Computed values

We ran PW91 on WMoN3F3 (Cm, No. 8) (+2.4% biaxial strain parallel to (100), zero out-of-plane strain) and found that its density of states within about 0.2 eV of the Fermi energy is 0.399 states/eV per atom.

We ran DFT (PBEsol) on CuAl2B6 (R-3m) and found that its density of states within about 0.2 eV of the Fermi energy is 0.161 states/eV per atom.

We ran DFT (PBEsol) on the nickel indium antimonide Ni2InSb (Pmn21, No. 31) and found that its density of states within about 0.2 eV of the Fermi energy is 0.388 states/eV per atom.

When the platinum nickel silicide PtNi3Si4 (Pm, No. 6) is calculated with rVV10, the density of states within about 0.2 eV of the Fermi energy is 0.325 states/eV per atom.